DFT results

CeFeI6 in P-31m / HSE06 hybrid DFT / calculated bandgap energy: 1.55 eV
NiCuBi in P4/nmm / r2SCAN meta-GGA / DOS at the Fermi level (SOC included): 0.62 per eV per atom